Y3PdGe3 (C2/m) | r2SCAN meta-GGA | mean imaginary part of the interband dielectric function from 800 to 2500 nm 27